First-principles data

r²SCAN run on Ta2C3 (Cmcm), on the lattice of Ta2B3 finished: electronic density of states near the Fermi level (within about 0.2 eV) = 0.310 states/eV per atom
rSCAN run on AlHfNiPd (P6̄m2, #187) finished: electronic density of states near the Fermi level (within about 0.2 eV) = 0.561 states/eV per atom, energy relative to the P3̄m1 phase = 14.99 meV atom⁻¹
LDA run on Ag₂MnSn (Fm3̄m, #225), with the lattice vectors of MnPd₂Sn finished: electronic density of states near the Fermi level (within about 0.2 eV) = 0.415 states/eV per atom, mean Fermi velocity ⟨vF⟩ = 5.977 10⁵ m/s, spin polarisation in the vicinity of the Fermi level = -35.95 %, largest local magnetic moment (spin contribution) = 3.397 Bohr magnetons
optB86b-vdW run on Fe₂Pt (P3̄m1, #164) finished: electronic density of states near the Fermi level (within about 0.2 eV) = 1.234 states/eV per atom, spin polarisation in the vicinity of the Fermi level = -76.49 %, largest local magnetic moment (spin contribution) = 2.797 Bohr magnetons
BEEF-vdW run on GeMnZr (I4/mmm, #139), uniaxially strained by +2.25% along [001], zero transverse strain finished: electronic density of states near the Fermi level (within about 0.2 eV) = 0.744 states/eV per atom, spin polarisation in the vicinity of the Fermi level = -3.08 %, largest local magnetic moment (spin contribution) = 2.313 Bohr magnetons, total energy per atom referenced to zero strain = 5.478 meV atom⁻¹, uniaxial stress σ (positive in tension) = 4.715 GPa
r²SCAN run on C₃Nb₂W₂ (C2/m, #12), with the lattice vectors of Ta₂Nb₂C₃ finished: electronic density of states near the Fermi level (within about 0.2 eV) = 0.405 states/eV per atom
WC run on AlSb (Cmcm) finished: electronic density of states near the Fermi level (within about 0.2 eV) = 0.339 states/eV per atom, mean Fermi velocity ⟨vF⟩ = 8.278 10⁵ m/s
TM run on ordered YIn₀.₅Ga₀.₅ (P4/mmm, #123) (remark: doubtful) finished: electronic density of states near the Fermi level (within about 0.2 eV) = 0.517 states/eV per atom, mean Fermi velocity ⟨vF⟩ = 3.889 10⁵ m/s
GGA-PBEsol run on CoGaNi₂ (P4/mmm, #123) finished: electronic density of states near the Fermi level (within about 0.2 eV) = 1.085 states/eV per atom, mean Fermi velocity ⟨vF⟩ = 2.086 10⁵ m/s, spin polarisation in the vicinity of the Fermi level = -68.20 %, largest local magnetic moment (spin contribution) = 1.200 Bohr magnetons, magnetocrystalline anisotropy K per atom (K > 0 for an easy axis) = 0.084 meV atom⁻¹, Ku = 1.222 MJ/m³
HSE06 run on Ti2Cr2C3 (R-3m), on the lattice of Ti2Mo2C3 (remark: doubtful: the cells may be in different spin or electronic states, so their differences needn't come from the stated change) finished: electronic density of states near the Fermi level (within about 0.2 eV) = 0.393 states/eV per atom
GGA-PBEsol run on AgCu2Cl4 (P-42m), at 1 GPa (remark: doubtful: the average over energy may be far from the value at the Fermi level itself, and can even change the other way) finished: electronic density of states near the Fermi level (within about 0.2 eV) = 1.006 states/eV per atom
r²SCAN run on Ag₅Au₂ (I4/mmm, #139), +2% (100) biaxial strain (remark: doubtful: the k-mesh, or the interpolation on it, may be too coarse) finished: electronic density of states near the Fermi level (within about 0.2 eV) = 0.239 states/eV per atom